Computed values

* TiZrCS [P6_3mc]: r²SCAN bulk modulus 177 GPa
* V4TaSb4 [I4/m]: r²SCAN bulk modulus 54 GPa
* Zr3Ba4O10 [I4/mmm]: r²SCAN bulk modulus 138 GPa
* Ti5Si [R32]: r²SCAN bulk modulus 129 GPa